compound  system  functional  remark  ²H C_Q [MHz]  EFG asymmetry parameter η
amorphous In2O3  H atom (neighbours In at 1.79 Å (which has 5 O); nearest O at 2.58 and 2.81 Å; H at 2.29 Å) at an O vacancy holding two H (charge 0; as two H on metals; the missing O was bonded to 3 In; nearest metals In at 2.2 Å, In at 2.3 Å, In at 2.4 Å, In at 3.2 Å and In at 3.2 Å)  r2SCAN  such values missed their lab check, which had only other elements; a learned potential made the glass  0.052  0.17
amorphous In-Ga-Zn oxide (In:Ga:Zn = 5:1:3)  H atom (of a hydroxyl; nearest O at 0.975 and 2.03 Å; its O has Zn at 2.20 Å (which has 5 O), In at 2.25 Å (6 O), In at 2.32 Å (5 O), In at 2.46 Å (6 O)) at interstitial H (charge +1; as a hydroxyl; nearest metals Zn at 2.6 Å, In at 2.6 Å, In at 2.7 Å, In at 2.7 Å and In at 2.8 Å)  HSE06 on r²SCAN geometries  such values missed their lab check, which had only other elements; a learned potential made the glass  0.265  0.01
In-Ga-Zn oxide (amorphous, 1:3:6 metal atomic ratio)  H atom (of a hydroxyl; nearest O at 0.993 and 1.77 Å; its O has Zn at 1.97 Å (which has 4 O), Zn at 2.07 Å (4 O), In at 2.34 Å (6 O)) at interstitial H (charge +1; as a hydroxyl; nearest metals Zn at 2.3 Å, Zn at 2.4 Å, Zn at 2.5 Å, Zn at 2.6 Å and In at 2.8 Å)  HSE06 on r²SCAN geometries  such values missed their lab check, which had only other elements; a learned potential made the glass; includes a lasting rearrangement of the glass  0.211  0.02
amorphous In-Ga-Zn oxide (In:Ga:Zn = 2:1:3)  H atom (neighbours In at 1.80 Å (which has 4 O), Zn at 2.02 Å (4 O), Zn at 2.21 Å (4 O); nearest O at 2.39 and 2.64 Å) at an O vacancy with one H 3.7 Å away (charge +1; as H on metal; the missing O was bonded to 3 In and 2 Zn; the metals nearest to the vacant site are Zn at 2.2 Å, In at 2.2 Å, In at 2.3 Å, In at 2.5 Å and Zn at 2.5 Å)  r2SCAN  such values missed their lab check, which had only other elements; a learned potential made the glass  0.054  0.26
In-Ga-Zn oxide (amorphous, 2:3:1 metal atomic ratio)  H atom (neighbours Ga at 1.63 Å (which has 4 O); nearest O at 2.54 and 2.67 Å) at an O vacancy holding one H (charge +1; as H on metal; the missing O was bonded to 1 In and 2 Ga; nearest metals Ga at 1.6 Å, In at 2.5 Å, Ga at 2.8 Å, Ga at 2.8 Å and In at 3.2 Å)  r2SCAN  such values missed their lab check, which had only other elements; a learned potential made the glass; includes a lasting rearrangement of the glass  0.063  0.06
In-Ga-Zn oxide (amorphous, 1:1:2 metal atomic ratio)  H atom (neighbours Ga at 1.66 Å (which has 4 O), Zn at 1.78 Å (4 O); nearest O at 2.37 and 2.40 Å) at interstitial H (charge -1; as H on metal; nearest metals Ga at 1.7 Å, Zn at 1.8 Å, Zn at 2.3 Å, Ga at 2.4 Å and Ga at 3.5 Å)  LAK on r²SCAN geometries  such values missed their lab check, which had only other elements; a learned potential made the glass; usually not the lowest form at this charge  0.048  0.23
amorphous Ga-Zn oxide (Ga:Zn = 1:1)  H atom (neighbours Zn at 1.64 Å (which has 3 O), Zn at 1.64 Å (3 O); nearest O at 2.59 and 2.67 Å) at interstitial H (charge -1; as H on metal; nearest metals Zn at 1.6 Å, Zn at 1.6 Å, Ga at 2.7 Å, Ga at 3.0 Å and Ga at 3.4 Å)  r2SCAN  such values missed their lab check, which had only other elements; a learned potential made the glass; usually not the lowest form at this charge; includes a lasting rearrangement of the glass  0.091  0.19
non-crystalline In-Ga oxide of metal composition In:Ga = 1:5  H atom (neighbours Ga at 1.59 Å (which has 3 O); nearest O at 2.59 and 2.69 Å) at an O vacancy holding one H (charge +1; as H on metal; the missing O was bonded to 4 Ga; nearest metals Ga at 1.9 Å, Ga at 2.2 Å, Ga at 2.3 Å, Ga at 2.5 Å and Ga at 3.3 Å)  r2SCAN  such values missed their lab check, which had only other elements; a learned potential made the glass  0.073  0.10
non-crystalline Ga-Zn oxide of metal composition Ga:Zn = 1:5  H atom (neighbours Zn at 1.74 Å (which has 4 O), Zn at 1.76 Å (4 O); nearest O at 2.64 and 2.65 Å) at an O vacancy with one H 2.3 Å away (charge -1; as H on metal; the missing O was bonded to 2 Ga and 1 Zn; the metals nearest to the vacant site are Ga at 1.6 Å, Ga at 1.8 Å, Zn at 2.5 Å, Zn at 2.9 Å and Zn at 3.3 Å)  LAK on r²SCAN geometries  such values missed their lab check, which had only other elements; a learned potential made the glass; metals trap two of the electrons, and in HSE06 such forms are almost never as stable as charge +1  0.062  0.07
In-Ga-Zn oxide (amorphous, 4:2:3 metal atomic ratio)  H atom (of a hydroxyl; nearest O at 0.973 and 2.35 Å; its O has Zn at 1.99 Å (which has 4 O), In at 2.24 Å (4 O), In at 2.44 Å (6 O)) at interstitial H (charge -1; as a hydroxyl; nearest metals Zn at 2.4 Å, In at 2.7 Å, In at 2.8 Å, In at 2.8 Å and Ga at 3.4 Å)  r2SCAN  such values missed their lab check, which had only other elements; a learned potential made the glass; it may ionize in a larger cell; metals trap two of the electrons, and in HSE06 such forms are almost never as stable as charge +1; includes a lasting rearrangement of the glass  0.280  0.03
In-Ga-Zn oxide (amorphous, 4:1:1 metal atomic ratio)  H atom (neighbours In at 1.72 Å (which has 5 O); nearest O at 2.35 and 2.82 Å) at an O vacancy with one H 3.2 Å away (charge -1; as H on metal; the missing O was bonded to 2 In, 1 Ga and 1 Zn; the metals nearest to the vacant site are Ga at 1.5 Å, In at 1.9 Å, In at 2.1 Å, Ga at 3.7 Å and In at 3.8 Å)  HSE06 on r²SCAN geometries  such values missed their lab check, which had only other elements; a learned potential made the glass; it may ionize in a larger cell; metals trap two of the electrons, and in HSE06 such forms are almost never as stable as charge +1; includes a lasting rearrangement of the glass  0.066  0.03
amorphous In-Ga oxide (In:Ga = 3:1)  H atom (neighbours In at 1.92 Å (which has 5 O), In at 1.94 Å (5 O), In at 2.43 Å (6 O); nearest O at 2.44 and 2.58 Å) at interstitial H (charge -1; as H on metal; nearest metals In at 1.9 Å, In at 1.9 Å, In at 2.4 Å, In at 3.1 Å and In at 3.2 Å)  HSE06 on r²SCAN geometries  such values missed their lab check, which had only other elements; a learned potential made the glass; usually not the lowest form at this charge  0.051  0.41